First-principles data

Ag2 Y3 Zn1 (P-3m1, No. 164) / LDA (remark: doubtful: it includes the strain energy of another functional's geometry) / formation energy referenced to the Pm-3m phases of YAg and YZn: 1.463 meV atom⁻¹